Calculated properties

Calculations on the reaction GeH3C4H9(g) → GeH2C4H9* + H* (dissociative adsorption) at neighbouring atoms of two dimers in one row (bare Ge and bare Ge) on clean Ge(001) 2×1 (2.56 nm² slab cell) with HSE06-D3(BJ)//r2SCAN+rVV10 (remark: not checked against measurements) yield an E_ads of the unreacted molecule (negative = bound) of -0.87 eV.
Calculations on Au on Si's site in 4H-SiC (P63mc) (4H polytype, charge -2, spin 1/2, on the hexagonal site of Si, about Cs symmetry) with DD-PBE0 on HSE06 geometries yield a total spin population on the Au atoms of 0.24 electrons, a total spin population on the C atoms of 0.66 electrons and a total spin population on the Si atoms of 0.10 electrons.
Calculations on the complex formed by a Ca substitutional on Ga and a F substitutional on O in monoclinic Ga₂O₃ (charge +1, spin 1/2, on the O site with 3 Ga at a mean 1.91 Å and the Ga site with 6 O at a mean 2.00 Å, about C1 symmetry, nucleus: Ga with 6 O at 1.94 to 2.08 Å, 4.4 Å from the atom with the most spin) with DD-PBE0 on HSE06 geometries yield a ⁶⁹Ga quadrupole coupling constant of 12.0 MHz and an atomic spin population (Voronoi partitioning) of 0.000 electrons.
With r2SCAN, we obtain for an O atom (bonded to 3 Ga; 2.89 Å from the defect) at an O vacancy holding two H (charge +2; as one H on metal and a hydroxyl; the missing O was bonded to 2 Ga and 1 Zn; nearest metals Ga at 1.8 Å, Ga at 1.9 Å, Zn at 2.6 Å, Ga at 2.9 Å and Ga at 3.7 Å) in amorphous multicomponent oxide with In, Ga and Zn cations in a mole ratio of 1:4:1 (remark: not checked against measurements; a learned potential made the glass; without the cell's charged background, about 0.2 eV higher per unit of positive charge; with the core hole its sign may differ) an O 1s binding energy shift in the initial-state approximation, relative to the O mean in the pristine film of 0.52 eV and a change in the atom's initial-state O 1s binding energy on introducing the defect of 0.03 eV.